Simulation summary

Task: estimate the derived from first-order quasi-harmonic phonons in HSE06 (with r2SCAN's k-mesh correction) result for monazite-type NdAsO4.
Answer: mismatch between 5 × 10⁻⁶/K and the mean linear thermal expansion from 300 to 1000 K by HSE06 3.51 10⁻⁶/K